Q: What does r²SCAN with semicore states give for an O atom (bonded to 3 In at 2.07 to 2.08 Å) in amorphous In-Ga-Zn oxide (In:Ga:Zn = 5:1:6) (defect-free, quenched sample 5) (remark: such values missed their lab check; a learned potential made the glass)?
A: The C_Q(¹⁷O) is 4.76 MHz.